DFT results

| Compound | Space group | System | Functional | Atomic volume [Å3/atom] |
|---|---|---|---|---|
| Ga2In2As3Sb | R3m, rhombohedral | +0.75% strain applied along the [0001] axis | SevenNet-l3i5 (machine-learned potential) | 28.4 |